r²SCAN run on Ga vacancy near the interface of amorphous Al2O3 on amorphous InGa3Zn2O8, 2.2 Å deep in a-InGa3Zn2O8, measured from interface 1 (remark: one site in one model; the glass itself may hold the carrier; includes a wider rearrangement of the stack; the same calculation in HSE06 missed its lab check) finished: (+1/0) charge transition level above the a-InGa3Zn2O8 VBM = 0.26 eV, (0/-1) charge transition level above the a-InGa3Zn2O8 VBM = 0.51 eV
HISS run on interstitial H near the interface of amorphous HfO2 on amorphous InGa3Zn2O8, 1.9 Å into the amorphous InGa3Zn2O8 from interface 2, bonded to 1 O at charge +1, bonded to 1 In at charge -1 (remark: one site in one model; one charge is only metastable; the glass itself may hold the carrier; includes a wider rearrangement of the stack; the same calculation in HSE06 missed its lab check) finished: (+1/-1) charge transition level above the a-InGa3Zn2O8 VBM = 4.36 eV